CdS4Te2Zn5 in P3m1
functional: DD-RSH-CAM+SOC
calculated maximum gap around the Fermi energy: 1.219 eV
calculated energy separation between the highest filled and lowest empty states: 1.219 eV

SSeTe2W2 in P3m1, neutral Se-site vacancy, 24-atom cell, from the pure elements
functional: PET-OMat-S (machine-learned potential)
remark: doubtful: it includes the strain energy of another functional's geometry
formation energy E_f: 3.2 eV

Hf5RhSb2 in I4/mcm, (101) surface, 12.2 Å film
functional: r²SCAN+D3(BJ)
work function φ: 3.8 eV

S3TeW2 in C2/m, 2D slab, 1 layer
functional: rVV10
remark: doubtful
hole conductivity effective mass (directional harmonic mean): 3.397 m_0

AuCuNi3Sn2(010) surface in Cm, 9.8 Å film
functional: HSE06
calculated energy gap: 0.0 eV

Cd2Mg2S3Te in Cm
functional: SOGGA
isotropic shear modulus μ (Hill approximation): 15.36 GPa
E_VRH: 42.04 GPa
frequency of the highest optical mode at Γ in the computed cell: 363.9 cm^-1
mixing enthalpy with respect to Cm MgCdTe2 and Cm MgCdS2: 46.25 meV atom⁻¹
ν_VRH: 0.369
aggregate compressional wave velocity V_P: 4.289 km s⁻¹

CdO4Rb2Zn2 in C2/m
functional: PBEsol
lowest Γ-point phonon frequency excluding acoustic modes (imaginary reported as negative): 43.36 cm^-1

Hf2MoO6 in C2/m
functional: MACE-MPA-0 (machine-learned potential)
bulk modulus K: 204 GPa

CaLuO4Y in Cmc21
functional: r²SCAN
average volume per atom: 14 Å³ per atom

O3PdTe in C2/m
functional: rVV10
remark: doubtful
hole conductivity effective mass (directional harmonic mean): 1.900 m_0

As2Sc3Te in P63/mmc, substitutional Br impurity at the Te site, 1 in 8
functional: PET-OMat-S (machine-learned potential)
substitutional energy: 0.1 eV

Cu2Pt3W in P4/mmm
functional: r²SCAN
power reflection coefficient at 589 nm: 58.87 %
n(589 nm): 3.137
optical constant k at λ = 589 nm: 3.660
n(193 nm): 1.522
optical constant k at λ = 193 nm: 2.045

AcHO(10-10) surface in R-3m, 4.8 Å film
functional: HSE06
ionization potential (IP): 4.3 eV

YMnSiN, (100) film, about 7 Å thick (on the ordered crystal's own axes)
functional: PBEsol
density of states within about 0.2 eV of the Fermi energy: 0.545 states/eV per atom
spin polarization near E_F: -14.74 %
max. atomic spin moment m_s: 2.546 Bohr magnetons

HfPd4Al3 in R-3m, Nb substituting for Hf, 1 in 4
functional: r²SCAN+rVV10
density of states within about 0.4 eV of the Fermi energy: 0.457 states/eV per atom

Y4Bi3 in I-43d
functional: LDA
density of states within about 0.4 eV of the Fermi energy: 0.947 states/eV per atom